Calculated properties

Calculations on the recoil ejection of HCl from the surface of rearranged amorphous SiO2 with free OH, then modified by adding 2.8 HCl per nm² (0 K, 1.45 nm² cell, one trajectory, 0.7143 eV kick of HCl as one unit along the outward surface normal, not covalently bound, Cl 1.35 Å beneath the topmost atom) with r²SCAN molecular dynamics (remark: a learned potential made the glass) yield a HCl restoring force (t = 26.8 fs) of 0.09 eV/Å, a HCl restoring force (t = 53.8 fs) of 0.18 eV/Å, a HCl restoring force (t = 83.8 fs) of 0.11 eV/Å, a HCl restoring force (t = 115.3 fs) of 0.20 eV/Å, a HCl restoring force (t = 149.8 fs) of 0.13 eV/Å and a HCl restoring force (t = 187.3 fs) of 0.13 eV/Å.